Calculated properties

zinc-blende ZnS in F-43m, complex formed by a Na dopant on a Zn site and an Al dopant on a Zn site (Na_{Zn}–Al_{Zn}), charge state 0 by DFT-r2SCAN (remark: such values missed their lab check, which had only other elements) => initial-state ΔEB(Zn 2p) w.r.t. perfect crystal (avg. of 2 atoms at r = 5.1 Å from defect center, lower-valued of 2 site types at this r) -0.19 eV, initial-state Zn 2p core-level binding energy shift relative to the pristine crystal, averaged over 2 atoms at 5.1 Å from the defect center (higher value of 2 inequivalent site types at that distance) 0.19 eV, initial-state Zn 2p core-level binding-energy shift relative to the perfect crystal (single atom 5.8 Å from the defect center, lower value of the 2 inequivalent sites at that distance) -0.22 eV, Zn 2p BE(defective) − BE(pristine), initial state only, single atom, higher-valued of 2 kinds of site at 5.8 Å from the defect centre 0.19 eV